- monoclinic In5GaP3As3 in Cm, neutral F interstitial defect, 36-atom supercell: r2SCAN meta-GGA largest displacement of a host atom 0.172 angstrom
- trigonal CsCrVCl6 in P312, neutral Li interstitial defect, 27-atom supercell: r2SCAN meta-GGA largest displacement of a host atom 0.132 angstrom
- tetragonal Zr2NiAl8 in P4/mmm, neutral Zr self-interstitial, 44-atom supercell: r2SCAN meta-GGA largest displacement of a host atom 0.663 angstrom
- rhombohedral BSiPN4 in R3, neutral F interstitial defect, 49-atom supercell: r2SCAN meta-GGA largest displacement of a host atom 0.535 angstrom
- Ba2ZrTiO6 in Fm-3m, neutral F interstitial, 30-atom cell: r2SCAN meta-GGA largest displacement of a host atom 1.053 angstrom
- c-Zr3N4 in I-43d, neutral F interstitial, 28-atom cell: r2SCAN meta-GGA largest displacement of a host atom 2.152 angstrom
- In9Sn2Bi in P4/mmm, neutral C interstitial, 24-atom cell: r2SCAN meta-GGA (remark: doubtful: the cells may differ in a second way, such as a distortion that only some of them made, so their differences needn't come from the stated change) largest displacement of a host atom 0.712 angstrom
- In2SiO5 in P-1, neutral Si interstitial, 32-atom cell: HSE06 hybrid DFT largest displacement of a host atom 1.569 angstrom
- cubic Cr2GaSe4 in Fd-3m, neutral Se self-interstitial, 28-atom supercell: DFT (PBEsol) largest displacement of a host atom 1.315 angstrom
- monoclinic MgZn2Se2Te in P21, neutral H interstitial defect, 24-atom supercell: r2SCAN meta-GGA largest displacement of a host atom 0.896 angstrom
- tetragonal Tl2HgSiSe4 in I-42m, neutral H interstitial defect, 32-atom supercell: r2SCAN meta-GGA largest displacement of a host atom 1.143 angstrom
- hexagonal YCo3Ga2 in P6/mmm, neutral Ga self-interstitial, 36-atom supercell: DFT (PBEsol) largest displacement of a host atom 2.385 angstrom